DFT results

the gas-phase reaction W((CH3)3CN)2(N(CH3)2)2 → W((CH3)3CN)(N(CH3)2)2 + (CH3)3CN by r2SCAN+rVV10//PBE0-D3(BJ) (remark: not checked against measurements; a species has a lower, rearranged form) => heat of reaction, ΔH, at 298 K 513.5 kJ mol⁻¹
AlH(CH3)2F* + TaF4* -> Al(CH3)2F* + TaHF4* on Al-terminated Al3Ta (110) by rev-vdW-DF2 (remark: this method missed its lab check; no saddle, as the path falls straight to the products) => barrier along the proposed path, relative to the separately adsorbed reactants 0.35 eV
cerium-doped tetragonal-phase Hf0.5Zr0.5O2 (P42/nmc), doping level 12.5% of cation sites, clamped to the polar phase's (001) plane at 0% biaxial strain, in its own lowest orientation, one quasi-random Hf14Zr14Ce4O64 cell by DFT (LDA) (remark: not checked against measurements) => ⟨ε∞⟩ 5.72
Fe-for-Ti substitution complexed with V_O at a tetragonal PbTiO3 180° DW (wall plane (100)), with a and b clamped to SrTiO3, charge +1, defect at (0.5, 0.5, 0.5) and (0.5, 0, 0.5) of the non-polar parent's cell, one defect per 65 Å² of wall, wall moving held flat by r2SCAN+rVV10 (remark: not checked against measurements) => domain-wall motion barrier without the defect, for the same wall area 0.317 eV
silicon monovacancy near the interface of Si3N4 with the (001) face of silicon, 3.8 Å into the Si from interface 2, at a site bonded to 4 Si by DFT (r2SCAN) (remark: one site in one model; one charge is only metastable; a nearby site is lower; a lower state of another sort isn't counted; includes a wider rearrangement of the stack; not converged with the cell's size; the same calculation in HSE06 missed its lab check) => +2/+1 CTL with respect to the VBM of Si -0.38 eV
oxidation of the Si-Sn bond in the SiGeSn cluster model Si(OH)3-SnH3 by aqueous peracetic acid, 3 further explicit waters, etchant at 1 mol/L, an alternative to the lowest path found, one-step oxidation by r2SCAN-D4/SMD//B3LYP-D4 (remark: this method missed its lab check) => maximum Gibbs energy rise from the reactants or any minimum to a later transition state at 25 °C 83.7 kJ mol⁻¹
single manganese atom on free-standing graphene with a divacancy whose 4 rim carbons each carry one H by HSE06+rVV10 on r2SCAN+rVV10 geometries (remark: the same calculation in r2SCAN+rVV10 missed its lab check) => Eb at the lowest-energy site, relative to the free atom (positive = bound) 0.44 eV, transition-state energy relative to the isolated atom, for passage through the sheet 0.61 eV, lowest-energy-site energy with respect to an adatom on the pristine monolayer -0.41 eV, relative energy of the pass-through transition state (zero: adatom on pristine sheet) 0.64 eV
the gas-phase dissociative electron attachment e⁻ + GaF2I → GaF2⁻ + I by r2SCAN-D4//ωB97X-D3(BJ) (remark: not checked against measurements) => thermochemical onset at 0 K 0.14 eV